r²SCAN predicts that Ni9Ca2Sr (R-3m, no. 166) has an electronic density of states near the Fermi level (within about 0.4 eV) of 0.877 states/eV per atom, a spin polarization near the Fermi level of -49.54 %, a maximum spin magnetic moment on a single atom of 0.447 μB and an energy of mixing ΔE_mix (reference states: CaNi3 and SrNi3, both in space group R-3m) of -1.736 meV atom⁻¹.

optPBE-vdW predicts that VY6O12 (R-3, no. 148) has an electronic density of states near the Fermi level (within about 0.4 eV) of 0.580 states/eV per atom and a maximum spin magnetic moment on a single atom of 0.000 μB.